| Formula | Space group | Theory | Remark | Energy of mixing from Ge and As in the R-3m structure [meV/atom] |
|---|---|---|---|---|
| As₅Ge | #12 | RPA@r²SCAN | doubtful: it includes the strain energy of another functional's geometry | -27.25 |